Computed values

[r2SCAN meta-GGA] Ta3W2Sb2 [I4/mmm]: mass per unit volume = 13.44 g/cm³, energy relative to competing phases = 101 meV per atom, atomization energy per atom = 6.48 eV/atom, electronic density of states at the Fermi level N(E_F) = 0.49 per eV per atom
[r²SCAN+rVV10] BaLa11Sb4Te8 [P4/mmm]: mass per unit volume = 6.33 g/cm³, energy relative to competing phases = 20 meV per atom, atomization energy per atom = 5.10 eV/atom, electronic density of states at the Fermi level N(E_F) = 0.46 per eV per atom
[r2SCAN meta-GGA] Nb7VN12 [Pm]: mass per unit volume = 7.36 g/cm³, energy relative to competing phases = 46 meV per atom, atomization energy per atom = 6.45 eV/atom, electronic density of states at the Fermi level N(E_F) = 0.18 per eV per atom
[r2SCAN meta-GGA] Rb2Zr4O3N3 [P3m1]: mass per unit volume = 6.07 g/cm³, energy relative to competing phases = 144 meV per atom, atomization energy per atom = 6.09 eV/atom, electronic density of states at the Fermi level N(E_F) = 0.25 per eV per atom
[r²SCAN+U+rVV10] Ti2GeMo(PO4)6 [R3]: mass per unit volume = 3.18 g/cm³
[r²SCAN+D4] Pt₃Bi₄ [P3̄m1]: mass per unit volume = 13.77 g/cm³, electronic density of states at the Fermi level N(E_F) = 0.497 per eV per atom
[r²SCANh] LiZn₇V₇O₂₄(SO₄) [P1]: mass per unit volume = 3.91 g/cm³, energy relative to competing phases = 25 meV per atom
[r²SCAN+rVV10] Tb₆NiBr₁₀ [P1̄]: mass per unit volume = 5.81 g/cm³, energy relative to competing phases = -15 meV per atom
[r2SCAN meta-GGA] Zr₃BeSi₃ [Cmcm]: mass per unit volume = 5.30 g/cm³, energy relative to competing phases = 69 meV per atom, atomization energy per atom = 5.81 eV/atom, electronic density of states at the Fermi level N(E_F) = 0.19 per eV per atom
[r²SCAN+rVV10] MgAs2O6 [P-31m]: mass per unit volume = 5.06 g/cm³, energy relative to competing phases = -70 meV per atom, atomization energy per atom = 4.62 eV/atom
[r2SCAN meta-GGA] Pd₅Bi [P3̄m1]: mass per unit volume = 12.52 g/cm³, energy relative to competing phases = 17 meV per atom, atomization energy per atom = 3.97 eV/atom, electronic density of states at the Fermi level N(E_F) = 0.57 per eV per atom
[r2SCAN meta-GGA] YBiO₄ [I4₁/amd]: mass per unit volume = 7.97 g/cm³, energy relative to competing phases = 135 meV per atom, atomization energy per atom = 5.03 eV/atom
[r2SCAN meta-GGA] CoZr₂N₂Se₂ [R3̄m]: mass per unit volume = 6.37 g/cm³, energy relative to competing phases = 49 meV per atom, atomization energy per atom = 5.78 eV/atom
[r2SCAN meta-GGA] Mo₃Te₃I [R3̄]: mass per unit volume = 6.96 g/cm³, energy relative to competing phases = -6 meV per atom, atomization energy per atom = 3.90 eV/atom, electronic density of states at the Fermi level N(E_F) = 0.42 per eV per atom
[r2SCAN meta-GGA] Mg₂NiRhAs₂ [Pmn2₁]: mass per unit volume = 6.35 g/cm³, energy relative to competing phases = 69 meV per atom, atomization energy per atom = 3.76 eV/atom, electronic density of states at the Fermi level N(E_F) = 0.34 per eV per atom
[r2SCAN meta-GGA] Ir₉O [Cmcm]: mass per unit volume = 20.41 g/cm³, energy relative to competing phases = 208 meV per atom, atomization energy per atom = 6.63 eV/atom, electronic density of states at the Fermi level N(E_F) = 0.95 per eV per atom
[r2SCAN meta-GGA] MnAs [P63/mmc]: mass per unit volume = 6.03 g/cm³, energy relative to competing phases = 30 meV per atom, atomization energy per atom = 3.47 eV/atom, electronic density of states at the Fermi level N(E_F) = 0.30 per eV per atom; vs measured: MnAs (phase not stated): density 6.18 g/cm³ (hexagonal)
[GGA-PBEsol] Cu₂CdGeO₄ [I4̄2m]: mass per unit volume = 6.22 g/cm³, energy relative to competing phases = 163 meV per atom, electronic density of states at the Fermi level N(E_F) = 0.39 per eV per atom
[r2SCAN meta-GGA] Sc₂RuPd [Pmma]: mass per unit volume = 7.28 g/cm³, energy relative to competing phases = 30 meV per atom, atomization energy per atom = 5.43 eV/atom, electronic density of states at the Fermi level N(E_F) = 0.31 per eV per atom
[r2SCAN meta-GGA] Li₂Pd₂Be [I4/mmm]: mass per unit volume = 5.84 g/cm³, energy relative to competing phases = 20 meV per atom, atomization energy per atom = 3.47 eV/atom, electronic density of states at the Fermi level N(E_F) = 0.24 per eV per atom
[r2SCAN meta-GGA] Ca2Au9Zn2Sn [C222]: mass per unit volume = 12.94 g/cm³, energy relative to competing phases = 33 meV per atom, atomization energy per atom = 3.37 eV/atom, electronic density of states at the Fermi level N(E_F) = 0.38 per eV per atom
[r²SCAN+rVV10] ordered SiSe₁.₅S₀.₅ [Cm]: mass per unit volume = 3.31 g/cm³, energy relative to competing phases = 17 meV per atom, atomization energy per atom = 4.01 eV/atom
[r2SCAN meta-GGA] ruthenium diboride (RuB₂) [C2/m]: mass per unit volume = 7.58 g/cm³, energy relative to competing phases = 32 meV per atom, atomization energy per atom = 6.48 eV/atom, electronic density of states at the Fermi level N(E_F) = 0.27 per eV per atom; vs measured: RuB2 (Pmmn): density 7.567 g/cm³ (X-ray)
[r2SCAN meta-GGA] Hf₄C₂N [C2/m]: mass per unit volume = 12.86 g/cm³, energy relative to competing phases = 96 meV per atom, atomization energy per atom = 7.69 eV/atom, electronic density of states at the Fermi level N(E_F) = 0.31 per eV per atom
[r²SCAN+rVV10] PdRuSi₂Te₂ [P2₁/c]: mass per unit volume = 7.32 g/cm³, energy relative to competing phases = 125 meV per atom, atomization energy per atom = 4.61 eV/atom
[r2SCAN meta-GGA] Hg₃BeS₄ [I4̄2m]: mass per unit volume = 6.85 g/cm³, energy relative to competing phases = 51 meV per atom, atomization energy per atom = 2.55 eV/atom
[r²SCAN+U] orthorhombic lanthanum dititanate [Cmc2₁]: mass per unit volume = 5.77 g/cm³, energy relative to competing phases = 7 meV per atom; vs measured: La2Ti2O7 (P21): density 5.6 g/cm³
[r²SCAN+U] lithium orthovanadate (Li₃VO₄) [P4̄3m]: mass per unit volume = 2.70 g/cm³, energy relative to competing phases = 25 meV per atom
[r2SCAN meta-GGA] Zr3WC4 [P63/mmc]: mass per unit volume = 8.60 g/cm³, atomization energy per atom = 7.71 eV/atom, electronic density of states at the Fermi level N(E_F) = 0.06 per eV per atom
[r²SCAN+rVV10] Ga₃AsS₃ [Cm]: mass per unit volume = 4.10 g/cm³, energy relative to competing phases = 19 meV per atom, atomization energy per atom = 3.74 eV/atom
[r2SCAN meta-GGA] ZrTa₈S [P4/nmm]: mass per unit volume = 14.26 g/cm³, energy relative to competing phases = 67 meV per atom, atomization energy per atom = 7.54 eV/atom, electronic density of states at the Fermi level N(E_F) = 1.07 per eV per atom
[r2SCAN meta-GGA] Na₃OF [Pnma]: mass per unit volume = 2.38 g/cm³, energy relative to competing phases = 84 meV per atom, atomization energy per atom = 3.30 eV/atom